First-principles data

1. W3MoS5Te3 (#156), niobium substitutional on tungsten (site 1 of 3), substituted fraction x = 1/9: r2SCAN+rVV10 calculated energy separation between the highest filled and lowest empty states 0.000 eV
2. Ga3As2Sb (P-4m2), Ge substituting for Sb, 1 in 4: PBEsol calculated energy separation between the highest filled and lowest empty states 0.000 eV
3. NaYCoWO6 (P21), neutral Y vacancy, 40-atom cell: HISS calculated energy separation between the highest filled and lowest empty states 2.395 eV, total magnetization of the cell 15 μ_B, highest spin moment of any atom 3.235 μ_B
4. MgCd3SeTe3 (#156), neutral tellurium antisite on the cadmium site (next to 1 Se and 3 Te), cell size N_atoms = 32: LDA calculated energy separation between the highest filled and lowest empty states 0.000 eV